Simulation summary

With r²SCAN, we obtain for MnSb$_{2}$O$_{4}$ in P4$_{2}$/mbc a volume of 16.3 A^3/atom.